Calculated properties

We ran HSE06 + transition-state theory with a kT/h prefactor on a Si dangling bond (backed by two Si and one O) near the interface of Al2O3 on Si(001) (0.6 Å into the Si from interface 1, the upper (001) face of Si against Al2O3, total charge 0, reaction: Si-H + H′2 → Si-H′ + HH′) (remark: one path at one site in one model; this method missed its lab check) and found that its log10(kf/s⁻¹) with zero-point energy correction at 125 °C is -13.4, its log10(kf/s⁻¹) with zero-point energy correction at 400 °C is -2.4, its log10 of the ZPE-corrected reverse rate constant in s⁻¹ at 125 °C is -13.4 and its log10 of the ZPE-corrected reverse rate constant in s⁻¹ at 400 °C is -2.4. We ran r2SCAN+rVV10 on Mg single atom + V_S(top) in free-standing 1T-SnS₂ monolayer (adatom site after deposition from below) and found that its Bader partial charge of magnesium is 1.67 e, its μ_Mg (Hirshfeld) is 0.00 Bohr magnetons, its total magnetic moment is 0 Bohr magnetons, its nearest-neighbor Mg–S distance is 2.33 angstrom and its nearest-neighbor Mg–Sn distance is 2.98 angstrom. When an O atom (bonded to 1 In, 1 Ga and 2 Zn; 3.91 Å from the defect) at interstitial H (charge -1; as H on metal; nearest metals Ga at 1.7 Å, Zn at 1.9 Å, Ga at 2.4 Å, Ga at 2.6 Å and Ga at 3.2 Å) in a-InGaZnO₄ cooled at a rate of 3 × 10¹² K/s is calculated with r²SCAN (remark: such values missed their lab check; a learned potential made the glass; usually not the lowest form at this charge), the ¹⁷O quadrupole coupling C_Q (eQV_zz/h) is -2.89 MHz and the asymmetry ηQ of the quadrupole coupling tensor is 0.89. When Si at the Σ11 (113)[1-10] symmetric tilt grain boundary in fcc Rh (substituting for Rh, 1.19 solute atoms per nm²) is calculated with LAK + Landauer transport (remark: the same calculation in r2SCAN missed its lab check on pure metals' clean boundaries; may not be converged), the solute-induced increase in specific grain boundary resistance is 0.056 fΩ m², the specific resistance is 0.242 fΩ m², the mean probability of electron backscattering at the interface is 36.5 % and the area-normalized Landauer conductance is 1.510 ×10¹⁵ S/m². We ran rev-vdW-DF2 on the (210) facet of Al₂Pt (Fm-3m) (outer planes as cut: Pt/Al2/Pt/Al2 at depths of 0.0/0.7/1.3/2.0 Å) (remark: not checked against measurements) and found that its surface formation energy (at mid-range chemical potentials) is 1.85 J m⁻², its surface formation energy (Al-poor limit) is 1.77 J m⁻² and its surface formation energy (Al-rich limit) is 1.92 J m⁻². We ran HSE06 ΔSCF on r2SCAN+rVV10 geometries on a Zn atom (in C2H5Zn; bonded to C, and to 2 N of the surface) of the adsorbed product of the step N-H* + ZnEt2 → N-ZnEt* + C2H6 on β-Si₃N₄(0001) slab terminated by 6.0 NH₂ and 6.0 NH per square nanometer of surface (surface concentration Γ = 0.67 nm⁻²) (remark: its lab check passed, but had no case like this; its calibration, in a metal, may not carry over; the product may have lower forms) and found that its Zn 2p3/2 binding energy (referenced to the vacuum level of the adsorbate-free surface, calibrated to one measured line) is 1025.37 eV. We ran r2SCAN on r2SCAN+rVV10 geometries on intact adsorbed HfCl4 on clean RuAl(110) surface (surface concentration Γ = 1.00 nm⁻²) (remark: at best metastable, as a reacted form is lower) and found that its work function Φ of the adsorbate/substrate system is 4.79 eV. We ran rev-vdW-DF2 on the band of the wag of CH2 bonded to C and S (mixed with the rock of CH3 bonded to C; one mode per cell) at the reacting site after the step OH* + EtSH → SEt* + H2O on hydroxylated monoclinic HfO2(-111), with 2.3 terminal OH and 2.3 bridging OH per nm² (1.3 nm² cell) (remark: such values missed their lab check in r2SCAN+rVV10; the product may have lower forms) and found that its vibrational frequency in the harmonic approximation is 1237 cm^-1.